First-principles data

Within EAM (force field), PdAuTa6 [Pm-3] (remark: without LO-TO splitting) is found to have a highest zone-center phonon frequency of 201 cm⁻¹.